Calculated properties

DFT (r2SCAN) run on trigonal AlGeO3 (space group P-31m, No. 162) finished: mean Al on-site force constant = 340 N/m, mean Ge on-site force constant = 473 N/m, mean O on-site force constant = 291 N/m
r2SCAN with spin–orbit coupling run on rhombohedral Bi3Mg2Sb3O14 (space group R-3m, No. 166), valence-band holes finished: (PF/τ)_max (300 K) = 12 ×10¹⁰ W/(m K² s), (PF/τ)_max (600 K) = 14 ×10¹⁰ W/(m K² s), (PF/τ)_max (900 K) = 15 ×10¹⁰ W/(m K² s)